Crystal; Space group; Theory; Result
tetragonal NaSr2CmTi4O12; P-42m; DFT-r2SCAN; "E_coh per atom 6.40 eV per atom; D_calc 5.92 g/cm^3; total magnetization 7 μB per formula unit; SOC-corrected formation energy -3.329 eV per atom"
orthorhombic F6Sr2Zn; Cmce; DFT-r2SCAN; "Zn 3d orbital occupancy per atom 10; occupied Zn 3d band center relative to the valence band maximum -3.03 eV; F 2p orbital occupancy per atom 5.8; occupied F 2p band center relative to the valence band maximum -2.23 eV"